DFT results

According to B3LYP-D4/C-PCM, the third transition state in the aqueous cleavage of the Si-O bond of Si(NH2)3-OSiH3 (a cluster model of silicon oxynitride) by HF2⁻ (3 further explicit waters, etchant at 1 mol/L, associative path; at this point: Si-O breaks and H transfer) has a Si-O bond distance (bond to the leaving group) of 2.302 Å and a magnitude of the imaginary vibrational frequency of 115 cm-1.

At the ωB97M-V/C-PCM//B3LYP-D4 level, the cleavage of the Y–O bond by H3PO4 in water for the Y(OH)2(H2O)-OY(OH)2(H2O) cluster model of Y2O3 (3 further explicit waters, etchant at 1 mol/L, a path on which the metal first binds the new group) (remark: this method missed its lab check; includes the metal's uptake of water; the metal may hold too few waters; forms with a further bridge, which can be much lower, were left out) shows a free energy of the pre-reaction complex with respect to the isolated reactants at 25 °C of -116.3 kJ/mol, a Gibbs energy change at 25 °C from the separated reactants to the first intermediate (bond uncleaved, metal bearing a new group other than water) of -164.5 kJ/mol, a second-intermediate free energy referenced to the free reactants (bond not yet broken, entering group other than water bonded to the metal, 25 °C) of -163.5 kJ/mol, a G(TS3, Y-O forming) − G(separated reactants) at 25 °C of -142.1 kJ/mol, a ΔG of INT3 vs. separated reactants (bond intact, new ligand other than H2O on the metal, 25 °C) of -152.8 kJ/mol and a relative Gibbs energy of TS4 (hydrogen transfer, 25 °C, separated reactants taken as zero) of -139.4 kJ/mol.

According to HSE06 ΔSCF on r2SCAN+rVV10 geometries, a surface O atom (bonded to H and 2 Al, and to Hf of the adsorbate; donating 2 H bonds to O; 0.1 Å above the adsorbate-free surface's top heavy atom; one of 2 alike) beside the adsorbed product of the step O-H* + Hf(NEt2)4 → O-Hf(NEt2)3* + HNEt2 on hydroxylated α-Al2O3(0001) surface with 15.3 bridging OH groups per nm² (coverage 0.73 per nm²) (remark: its lab check passed, but had no case like this; the product may have lower forms) has an O 1s core ionization energy (relative to the vacuum level of the surface with no adsorbate, calibrated using one experimental peak) of 535.64 eV and a XPS chemical shift of O 1s from the substrate component of 1.48 eV.

According to B3LYP-D4/C-PCM with no outer waters, the [ZrCl4(H2O)2] species in an aqueous medium (octahedral, singlet) has a distance from the most positive H to its bonded O atom of 0.972 Å, a zero point energy E_ZP of 139.0 kJ/mol and a coordination number of the Zr center of 6.